Simulation summary

hybrid DFT (HSE06) gives Fr2InBr5 (I4mm) a calculated lowest direct bandgap of 3.68 eV, a calculated E_g^SOC of 3.59 eV and a calculated SOC-corrected minimum direct gap of 3.59 eV.
r²SCAN+rVV10 gives Rb2Ag2ZrSe4 (C222) a calculated lowest direct bandgap of 2.33 eV.
hybrid DFT (HSE06) gives C7H3KN2O6 (C2/c) a calculated lowest direct bandgap of 3.31 eV and a calculated E_g^SOC of 3.31 eV.
hybrid DFT (HSE06) gives trigonal Cr1 Cs1 O8 Se2 (P-3) a calculated lowest direct bandgap of 4.84 eV.
r²SCAN+rVV10 gives tetragonal Ba1 Pt2 Se3 (P41212) a calculated lowest direct bandgap of 1.25 eV and a calculated E_g^SOC of 1.08 eV.
r²SCAN+U gives tetragonal F7 Na1 Ni2 Tl2 (I4/mmm) a calculated lowest direct bandgap of 4.07 eV and a calculated E_g^SOC of 3.86 eV.
hybrid DFT (HSE06) gives orthorhombic ordered K0.75Na0.25Se (Immm) a calculated lowest direct bandgap of 1.74 eV and a calculated E_g^SOC of 1.25 eV.
r²SCAN+U predicts that trigonal B4 Fe3 O12 Tb1 (P3121) (remark: 4f levels left out) has a calculated lowest direct bandgap of 2.69 eV.
r²SCAN+rVV10 gives α-(O2)AuF6 a calculated lowest direct bandgap of 0.53 eV and a calculated E_g^SOC of 0.37 eV.
hybrid DFT (HSE06) predicts that monoclinic Bi1 F3 I1 Rb1 (C2/m) has a calculated lowest direct bandgap of 4.09 eV, a calculated E_g^SOC of 3.04 eV and a calculated SOC-corrected minimum direct gap of 3.18 eV.
hybrid DFT (HSE06) predicts that orthorhombic Ba1 Cl8 Pa1 Tl2 (Pmmm) has a calculated lowest direct bandgap of 3.12 eV.
hybrid DFT (HSE06) gives Rb2(C6HO4Cl2)2(C6H2O4Cl2)·6H2O (P-1) a calculated lowest direct bandgap of 2.03 eV and a calculated E_g^SOC of 2.03 eV.
hybrid DFT (HSE06) predicts that trigonal H8 Yb3 (P-31m) has a calculated lowest direct bandgap of 0.17 eV.
hybrid DFT (HSE06) gives monoclinic Ba1 Ce1 Cl6 (C2/m) a calculated lowest direct bandgap of 3.00 eV and a calculated E_g^SOC of 2.90 eV.
r²SCAN+U predicts that trigonal Ba3 O9 Pu2 Sc1 (P3m1) has a calculated lowest direct bandgap of 1.64 eV and a calculated E_g^SOC of 1.24 eV.
hybrid DFT (HSE06) predicts that orthorhombic La2 O7 Sb1 Y1 (Imma) has a calculated lowest direct bandgap of 4.73 eV, a calculated E_g^SOC of 4.53 eV and a calculated SOC-corrected minimum direct gap of 4.73 eV.
hybrid DFT (HSE06) gives rhombohedral Be2 Eu1 F8 K2 (R-3m) a calculated lowest direct bandgap of 3.79 eV.
hybrid DFT (HSE06) gives monoclinic I4 In1 Na1 O12 (P21/c) a calculated lowest direct bandgap of 4.61 eV, a calculated E_g^SOC of 4.45 eV and a calculated SOC-corrected minimum direct gap of 4.56 eV.
hybrid DFT (HSE06) predicts that monoclinic Ba3 Cu1 O9 Ru2 (P21/m) has a calculated lowest direct bandgap of 2.68 eV.
hybrid DFT (HSE06) gives orthorhombic Co3 K2 Se4 (Fmmm) a calculated lowest direct bandgap of 2.19 eV.
hybrid DFT (HSE06) predicts that orthorhombic Ba6 F26 Ni7 (Immm) has a calculated lowest direct bandgap of 5.96 eV.
hybrid DFT (HSE06) predicts that monoclinic As2 Ba2 O5 (P21/c) has a calculated lowest direct bandgap of 4.12 eV and a calculated E_g^SOC of 4.12 eV.
hybrid DFT (HSE06) gives monoclinic Mg1 Ni1 O6 Si2 (C2/c) a calculated lowest direct bandgap of 5.95 eV.
DFT (r2SCAN) gives Cs2HgPb (Cmcm) a calculated lowest direct bandgap of 0.59 eV and a calculated E_g^SOC of 0.65 eV.
DFT (r2SCAN) gives monoclinic Cs1 Li1 O4 W1 (Cc) a calculated lowest direct bandgap of 5.33 eV and a calculated E_g^SOC of 5.33 eV.
r²SCAN+rVV10 predicts that tetragonal Br2 Cs2 F2 Hg1 (I4/mmm) has a calculated lowest direct bandgap of 3.20 eV and a calculated E_g^SOC of 2.44 eV.
DFT (r2SCAN) gives tetragonal Ag2 C7 Cs3 N7 S7 Sr1 (I-42m) a calculated lowest direct bandgap of 3.78 eV.
hybrid DFT (HSE06) predicts that tetragonal Li2 P1 S4 Tl1 (I-42m) has a calculated lowest direct bandgap of 3.18 eV, a calculated E_g^SOC of 2.91 eV and a calculated SOC-corrected minimum direct gap of 3.16 eV.
hybrid DFT (HSE06) predicts that orthorhombic Ba3 N4 U1 (Fmm2) has a calculated lowest direct bandgap of 1.82 eV, a calculated E_g^SOC of 1.73 eV and a calculated SOC-corrected minimum direct gap of 1.73 eV.
hybrid DFT (HSE06) predicts that orthorhombic Br1 F3 (Cmc21) has a calculated lowest direct bandgap of 4.38 eV and a calculated E_g^SOC of 4.02 eV.
hybrid DFT (HSE06) predicts that tetragonal O19 Sc2 Zr8 (P-4m2) has a calculated lowest direct bandgap of 4.25 eV and a calculated E_g^SOC of 4.13 eV.
hybrid DFT (HSE06) gives cubic HfW2O8 a calculated lowest direct bandgap of 5.53 eV, a calculated E_g^SOC of 5.40 eV and a calculated SOC-corrected minimum direct gap of 5.48 eV.